Calculated properties

RPBE on rescaled r2SCAN geometries run on NiSi in Pnma, free-standing 1.28 nm thick (100) film, 20 atomic layers, both faces Si-terminated and cut 0.87 Å above the next Ni layer, 300 K, current along [001] (remark: not checked against measurements) finished: ballistic conductance per unit width for a Fermi level shift of -0.2 eV = 6.42 G₀/nm, ballistic conductance per unit width for a Fermi level shift of -0.1 eV = 6.00 G₀/nm, ballistic conductance per unit width for a Fermi level shift of +0.1 eV = 5.38 G₀/nm, ballistic conductance per unit width for a Fermi level shift of +0.2 eV = 5.52 G₀/nm
DFT-r2SCAN run on CoSi2 in Fm-3m, free-standing 0.75 nm thick (110) film, 4 atomic layers, with 5 O atoms/nm² adsorbed in an ordered layer on the top face, 300 K, current along [001] (remark: not checked against measurements) finished: ballistic conductance per unit width for a Fermi level shift of -0.2 eV = 6.70 G₀/nm, ballistic conductance per unit width for a Fermi level shift of -0.1 eV = 6.31 G₀/nm, ballistic conductance per unit width for a Fermi level shift of +0.1 eV = 4.52 G₀/nm, ballistic conductance per unit width for a Fermi level shift of +0.2 eV = 4.36 G₀/nm
PBEsol + non-self-consistent spin-orbit coupling on rescaled r2SCAN geometries run on Ag in Fm3̄m, cubic, isolated 1.9 nm thick (111) slab, [101̄] transport, 8 ML slab, 300 K (remark: not checked against measurements) finished: ballistic conductance per unit width for a Fermi level shift of -0.2 eV = 21.6 G₀/nm, ballistic conductance per unit width for a Fermi level shift of -0.1 eV = 21.9 G₀/nm, ballistic conductance per unit width for a Fermi level shift of +0.1 eV = 22.6 G₀/nm, ballistic conductance per unit width for a Fermi level shift of +0.2 eV = 22.8 G₀/nm
DFT-r2SCAN run on AlRh in Pm3̄m, cubic, isolated 2.32 nm thick (110) slab, [001] transport, 11 ML slab, 300 K (remark: not checked against measurements) finished: ballistic conductance per unit width for a Fermi level shift of -0.2 eV = 14.0 G₀/nm, ballistic conductance per unit width for a Fermi level shift of -0.1 eV = 14.9 G₀/nm, ballistic conductance per unit width for a Fermi level shift of +0.1 eV = 15.7 G₀/nm, ballistic conductance per unit width for a Fermi level shift of +0.2 eV = 16.2 G₀/nm
DFT-r2SCAN run on Mo in Im3̄m, cubic, isolated 0.95 nm thick (100) slab, [001] transport, 6 ML slab, 300 K (remark: not checked against measurements) finished: ballistic conductance divided by width (G_b/W) = 11.6 G₀/nm, ballistic conductance normalised to cross-sectional area = 0.950 ×10¹⁵ S/m², ballistic G/A as a fraction of the bulk value = 0.772, conductivity ratio σ/σ_bulk assuming equal, constant relaxation times = 0.426
RPBE on rescaled r2SCAN geometries run on Rh in Fm3̄m, cubic, isolated 2.29 nm thick (110) slab, [001] transport, 17 ML slab, 300 K (remark: not checked against measurements; functionals differ widely on its moments) finished: ballistic conductance per unit width for a Fermi level shift of -0.2 eV = 38.5 G₀/nm, ballistic conductance per unit width for a Fermi level shift of -0.1 eV = 41.3 G₀/nm, ballistic conductance per unit width for a Fermi level shift of +0.1 eV = 48.9 G₀/nm, ballistic conductance per unit width for a Fermi level shift of +0.2 eV = 52.1 G₀/nm
RPBE on rescaled r2SCAN geometries run on TiAl₃ in I4/mmm, tetragonal, isolated 1.07 nm thick (001) slab, D022 structure, 5 atomic layers, both faces Al-terminated, 300 K, current along [010] (remark: not checked against measurements) finished: ballistic conductance per unit width for a Fermi level shift of -0.2 eV = 5.74 G₀/nm, ballistic conductance per unit width for a Fermi level shift of -0.1 eV = 5.73 G₀/nm, ballistic conductance per unit width for a Fermi level shift of +0.1 eV = 5.10 G₀/nm, ballistic conductance per unit width for a Fermi level shift of +0.2 eV = 5.25 G₀/nm
DFT-r2SCAN run on RuSi in Pm3̄m, cubic, isolated 1.02 nm thick (100) slab, conduction along [010] at 300 K, 7 layers of atoms, each face ending in silicon (remark: not checked against measurements; magnetic here, unlike the bulk, perhaps spuriously; functionals differ widely on its moments) finished: ballistic conductance per unit width for a Fermi level shift of -0.2 eV = 8.03 G₀/nm, ballistic conductance per unit width for a Fermi level shift of -0.1 eV = 7.38 G₀/nm, ballistic conductance per unit width for a Fermi level shift of +0.1 eV = 7.87 G₀/nm, ballistic conductance per unit width for a Fermi level shift of +0.2 eV = 8.58 G₀/nm
PBEsol on rescaled r2SCAN geometries run on Ir in Fm3̄m, cubic, isolated 0.67 nm thick (111) slab, slab of 3 atomic layers, ordered H adlayer (7.8 atoms/nm²) on the top surface, 300 K, transport along [101̄] (remark: not checked against measurements) finished: ballistic conductance divided by width (G_b/W) = 12.9 G₀/nm, ballistic conductance normalised to cross-sectional area = 1.50 ×10¹⁵ S/m², ballistic G/A as a fraction of the bulk value = 0.736, conductivity ratio σ/σ_bulk assuming equal, constant relaxation times = 0.573, ballistic conductance ratio G/G_clean (same crystallographic direction) = 0.705
PBEsol on rescaled r2SCAN geometries run on NbAs in I4₁md, tetragonal, isolated 0.59 nm thick (001) slab, asymmetric slab of 4 atomic layers, Nb-terminated top surface, 300 K, transport along the higher-conductivity in-plane <100> direction (remark: not checked against measurements) finished: ballistic conductance per unit width for a Fermi level shift of -0.2 eV = 5.33 G₀/nm, ballistic conductance per unit width for a Fermi level shift of -0.1 eV = 4.74 G₀/nm, ballistic conductance per unit width for a Fermi level shift of +0.1 eV = 4.70 G₀/nm, ballistic conductance per unit width for a Fermi level shift of +0.2 eV = 3.23 G₀/nm
DFT-PBEsol run on Co in Fm3̄m, cubic, isolated 1 nm thick (111) slab, [101̄] transport, 5 ML slab, 300 K (remark: not checked against measurements; a lower magnetic state may have been missed) finished: ballistic conductance per unit width for a Fermi level shift of -0.2 eV = 15.3 G₀/nm, ballistic conductance per unit width for a Fermi level shift of -0.1 eV = 15.6 G₀/nm, ballistic conductance per unit width for a Fermi level shift of +0.1 eV = 17.6 G₀/nm, ballistic conductance per unit width for a Fermi level shift of +0.2 eV = 17.3 G₀/nm
PBEsol on rescaled r2SCAN geometries run on Cu in Fm3̄m, cubic, isolated 1.24 nm thick (111) slab, slab of 6 atomic layers, ordered O adlayer (9 atoms/nm²) on the top surface, 300 K, transport along [12̄1] (remark: not checked against measurements; functionals differ widely on its moments) finished: ballistic conductance divided by width (G_b/W) = 13.4 G₀/nm, ballistic conductance normalised to cross-sectional area = 0.841 ×10¹⁵ S/m², ballistic G/A as a fraction of the bulk value = 0.740, conductivity ratio σ/σ_bulk assuming equal, constant relaxation times = 0.512, ballistic conductance ratio G/G_clean (same crystallographic direction) = 0.740